First-principles data

## a free-standing (101) film of 2 cation layers cut from tetragonal (P42/nmc) Hf0.5Zr0.5O2, indexed on a 3.6 × 3.6 × 5.2 Å cell, Hf and Zr in alternate planes, with 4 H2O taken up on each face per 45 Å² cell
r2SCAN+rVV10 results
remark: not checked against measurements
mean cation Bader charge in cation layer 1 (counted from the surface, mean of both faces): 2.68 e

## cubic ZrO2 (111) slab model (space group P-43m, 5 cation layers, no substrate), 1 HF adsorbed on each surface per 45 Å² cell
r2SCAN+rVV10 results
remark: not checked against measurements; the film left that phase as it relaxed, and what it became depends on the search
mean cation Bader charge in cation layer 1 (counted from the surface, mean of both faces): 2.68 e
mean cation Bader charge in cation layer 2 (counted from the surface, mean of both faces): 2.69 e
mean cation Bader charge in cation layer 3 (counted from the surface, mean of both faces): 2.69 e